Simulation summary

alpha-CuAlCl4 was studied in r²SCAN, where its rms displacement at 298 K (Cu, c) equals 0.190 Å, its rms displacement at 298 K (Cu, perpendicular to c) equals 0.192 Å, its rms displacement at 298 K (Al, c) equals 0.135 Å, its rms displacement at 298 K (Al, perpendicular to c) equals 0.145 Å, its rms displacement at 298 K (Cl, c) equals 0.173 Å and its rms displacement at 298 K (Cl, perpendicular to c) equals 0.170 Å.
tetragonal SrCu2SiS4 (I-42m) was studied in r²SCAN, where its rms displacement at 298 K (S, c) equals 0.114 Å and its rms displacement at 298 K (S, perpendicular to c) equals 0.096 Å.